Calculated properties

Na3CuCl4 (space group P-43m) was studied in PW91, where its shear modulus (Hill average) equals 2.64 GPa, its Young's modulus (Hill average) equals 7.66 GPa and its elastic constant C44 equals 4.13 GPa.
Within SevenNet-l3i5 (machine-learned potential), ordered AlP0.5As0.25Sb0.25 (space group Pmm2, orthorhombic) is found to have a shear modulus (Hill average) of 31.82 GPa and a Young's modulus (Hill average) of 81.94 GPa.
Within PET-OMat-S+D3(BJ) (machine-learned potential), Zn4Te3Se (space group P-43m) is found to have a shear modulus (Hill average) of 21.19 GPa, a Young's modulus (Hill average) of 55.77 GPa, an elastic constant C11 of 67.19 GPa, an elastic constant C12 of 42.12 GPa, an elastic constant C44 of 30.13 GPa and a Poisson's ratio (Hill average) of 0.316.
ordered Mg0.5Zn0.5O (space group R-3m, rhombohedral) was studied in DFT (PBEsol), where its shear modulus (Hill average) equals 85.96 GPa, its Young's modulus (Hill average) equals 221.3 GPa and its energy relative to the R3m structure equals -17.47 meV/atom.
Within SevenNet-0 (machine-learned potential), Fe2Co3Ni3 (space group Pmmm) is found to have a shear modulus (Hill average) of 52.83 GPa and a Young's modulus (Hill average) of 142.3 GPa.
Sr2PbSnO6 (space group C2/m, monoclinic) was studied in MACE-MPA-0 (machine-learned potential), where its shear modulus (Hill average) equals 55.85 GPa and its Young's modulus (Hill average) equals 146.1 GPa.
Nb4WCN4 (space group R3m, rhombohedral) was studied in PET-OMat-S (machine-learned potential), where its shear modulus (Hill average) equals 96.65 GPa, its Young's modulus (Hill average) equals 261.2 GPa, its elastic constant C11 equals 410.8 GPa, its elastic constant C12 equals 231.4 GPa, its elastic constant C13 equals 241.2 GPa and its elastic constant C33 equals 388.2 GPa.
Within PBE+D3(BJ), As2Te3 (space group C2/m, monoclinic) is found to have a shear modulus (Hill average) of 25.68 GPa, a Young's modulus (Hill average) of 61.92 GPa and a Poisson's ratio (Hill average) of 0.205.